[PET-MAD-S 1.6 (machine-learned potential)] InPt₂Te₃ (indium platinum telluride) in #164: c44 = 26.50 GPa, Poisson's ratio (Hill) = 0.251, longitudinal sound speed in the polycrystalline material = 2.491 km s⁻¹, transverse wave speed c_T in a polycrystalline solid = 1.436 km s⁻¹, Debye temperature Θ_D from the average sound velocity = 162.8 K
[PBEsol] In2SeBr6 in I4/m: c44 = 3.52 GPa, highest Γ-point phonon frequency of the simulation cell = 212.7 cm^-1, Poisson's ratio (Hill) = 0.383, longitudinal sound speed in the polycrystalline material = 2.292 km s⁻¹, transverse wave speed c_T in a polycrystalline solid = 0.998 km s⁻¹, Debye temperature Θ_D from the average sound velocity = 108.8 K
[PBEsol0] RbCrS₂ (rubidium chromium sulfide) in #160: c44 = 34.17 GPa, largest on-site spin moment = 3.017 Bohr magnetons, Poisson's ratio (Hill) = 0.246, longitudinal sound speed in the polycrystalline material = 5.352 km s⁻¹, transverse wave speed c_T in a polycrystalline solid = 3.107 km s⁻¹, Debye temperature Θ_D from the average sound velocity = 372.9 K
[PET-OMat-S (machine-learned potential)] Ti2SiSn in I-4m2: c44 = 51.78 GPa, Poisson's ratio (Hill) = 0.308, longitudinal sound speed in the polycrystalline material = 5.643 km s⁻¹, transverse wave speed c_T in a polycrystalline solid = 2.971 km s⁻¹, Debye temperature Θ_D from the average sound velocity = 383.7 K
[PET-OMAD-S (machine-learned potential)] intermetallic Ti₃Mo₅ in #115: c44 = 43.25 GPa, Poisson's ratio (Hill) = 0.375, longitudinal sound speed in the polycrystalline material = 5.584 km s⁻¹, transverse wave speed c_T in a polycrystalline solid = 2.500 km s⁻¹, Debye temperature Θ_D from the average sound velocity = 338.3 K
[PBEsol] LiTaOsSi in F-43m: c44 = 144.3 GPa, Poisson's ratio (Hill) = 0.295, longitudinal sound speed in the polycrystalline material = 5.333 km s⁻¹, transverse wave speed c_T in a polycrystalline solid = 2.876 km s⁻¹, Debye temperature Θ_D from the average sound velocity = 400.2 K
[PBEsol] CsCdAs (cesium cadmium arsenide) in #129: c44 = 10.16 GPa, Poisson's ratio (Hill) = 0.228, longitudinal sound speed in the polycrystalline material = 2.644 km s⁻¹, transverse wave speed c_T in a polycrystalline solid = 1.570 km s⁻¹, Debye temperature Θ_D from the average sound velocity = 165.4 K
[PET-MAD-S 1.6 (machine-learned potential)] RaGa₂H₆ (radium gallium hydride) in #160: c44 = 7.14 GPa, Poisson's ratio (Hill) = 0.297, longitudinal sound speed in the polycrystalline material = 2.578 km s⁻¹, transverse wave speed c_T in a polycrystalline solid = 1.384 km s⁻¹, Debye temperature Θ_D from the average sound velocity = 177.0 K
[PET-MAD-S 1.6+D3(BJ) (machine-learned potential)] Bi₃SbSe₃Te₃ in #160: c44 = 20.35 GPa, Poisson's ratio (Hill) = 0.274
[PET-OMat-S (machine-learned potential)] BeMg3S2Te2 in R3m: c44 = 13.57 GPa, Poisson's ratio (Hill) = 0.322, longitudinal sound speed in the polycrystalline material = 4.697 km s⁻¹, transverse wave speed c_T in a polycrystalline solid = 2.407 km s⁻¹, Debye temperature Θ_D from the average sound velocity = 272.1 K
[PET-OMat-S (machine-learned potential)] YSbO3 in R3m: c44 = 17.07 GPa, Poisson's ratio (Hill) = 0.337, longitudinal sound speed in the polycrystalline material = 4.518 km s⁻¹, transverse wave speed c_T in a polycrystalline solid = 2.238 km s⁻¹, Debye temperature Θ_D from the average sound velocity = 284.2 K
[PBEsol] Ga₅AlPSb₅ in #156: c44 = 25.61 GPa, Poisson's ratio (Hill) = 0.262, empirically estimated Vickers hardness = 4.695 GPa, longitudinal sound speed in the polycrystalline material = 4.317 km s⁻¹, transverse wave speed c_T in a polycrystalline solid = 2.453 km s⁻¹, Debye temperature Θ_D from the average sound velocity = 270.0 K
[PET-OMat-S (machine-learned potential)] Ni₆SiSb in #123: c44 = 95.34 GPa, Poisson's ratio (Hill) = 0.310, longitudinal sound speed in the polycrystalline material = 5.745 km s⁻¹, transverse wave speed c_T in a polycrystalline solid = 3.016 km s⁻¹, Debye temperature Θ_D from the average sound velocity = 441.0 K
[PET-OMat-S (machine-learned potential)] intermetallic Hf₂RuZn in #123: c44 = 62.63 GPa, Poisson's ratio (Hill) = 0.321, longitudinal sound speed in the polycrystalline material = 4.203 km s⁻¹, transverse wave speed c_T in a polycrystalline solid = 2.157 km s⁻¹, Debye temperature Θ_D from the average sound velocity = 276.7 K
[PET-OMAD-S (machine-learned potential)] CaPd₂Sb (calcium palladium antimonide) in #166: c44 = 17.36 GPa, Poisson's ratio (Hill) = 0.278, longitudinal sound speed in the polycrystalline material = 3.646 km s⁻¹, transverse wave speed c_T in a polycrystalline solid = 2.022 km s⁻¹, Debye temperature Θ_D from the average sound velocity = 243.2 K
[PBEsol] AuCuGa₂Te₄ (gold copper gallium telluride) in #121: c44 = 30.48 GPa, Poisson's ratio (Hill) = 0.329, longitudinal sound speed in the polycrystalline material = 3.522 km s⁻¹, transverse wave speed c_T in a polycrystalline solid = 1.779 km s⁻¹, Debye temperature Θ_D from the average sound velocity = 195.2 K
[SevenNet-0 (machine-learned potential)] Mg₂Cd₅Se₂Te₅ in #160: c44 = 9.74 GPa, Poisson's ratio (Hill) = 0.367, longitudinal sound speed in the polycrystalline material = 3.174 km s⁻¹, transverse wave speed c_T in a polycrystalline solid = 1.455 km s⁻¹, Debye temperature Θ_D from the average sound velocity = 151.2 K
[PBEsol] NaCaAlH₆ (sodium calcium aluminum hydride) in #216: c44 = 31.00 GPa, Poisson's ratio (Hill) = 0.207, longitudinal sound speed in the polycrystalline material = 6.646 km s⁻¹, transverse wave speed c_T in a polycrystalline solid = 4.041 km s⁻¹, Debye temperature Θ_D from the average sound velocity = 620.8 K
[PET-MAD-S 1.6+D3(BJ) (machine-learned potential)] ZnCdSi₂As₄ in #82: c44 = 51.94 GPa, Poisson's ratio (Hill) = 0.262, longitudinal sound speed in the polycrystalline material = 4.964 km s⁻¹, transverse wave speed c_T in a polycrystalline solid = 2.817 km s⁻¹, Debye temperature Θ_D from the average sound velocity = 331.1 K
[PET-OMAD-S (machine-learned potential)] intermetallic TaNb₃Mo₃Al in #146: c44 = 86.27 GPa, Poisson's ratio (Hill) = 0.321, longitudinal sound speed in the polycrystalline material = 5.414 km s⁻¹, transverse wave speed c_T in a polycrystalline solid = 2.781 km s⁻¹, Debye temperature Θ_D from the average sound velocity = 364.2 K
[MACE-MPA-0 (machine-learned potential)] intermetallic NbMo₄Pt₂Ru in #115: c44 = 56.17 GPa, Poisson's ratio (Hill) = 0.360, longitudinal sound speed in the polycrystalline material = 5.256 km s⁻¹, transverse wave speed c_T in a polycrystalline solid = 2.459 km s⁻¹, Debye temperature Θ_D from the average sound velocity = 326.9 K
[SG4] In₂GeTe in #122: c44 = 24.24 GPa, Poisson's ratio (Hill) = 0.311, longitudinal sound speed in the polycrystalline material = 3.474 km s⁻¹, transverse wave speed c_T in a polycrystalline solid = 1.821 km s⁻¹, Debye temperature Θ_D from the average sound velocity = 190.7 K
[MACE-MPA-0 (machine-learned potential)] K₂H₆GeO₆ in #148: c44 = 18.46 GPa, Poisson's ratio (Hill) = 0.366, longitudinal sound speed in the polycrystalline material = 4.254 km s⁻¹, transverse wave speed c_T in a polycrystalline solid = 1.956 km s⁻¹, Debye temperature Θ_D from the average sound velocity = 299.7 K
[PET-OMat-S (machine-learned potential)] Ta₂Ge₃ (tantalum germanide) in #139: c44 = 58.42 GPa, Poisson's ratio (Hill) = 0.302, longitudinal sound speed in the polycrystalline material = 4.469 km s⁻¹, transverse wave speed c_T in a polycrystalline solid = 2.379 km s⁻¹, Debye temperature Θ_D from the average sound velocity = 309.3 K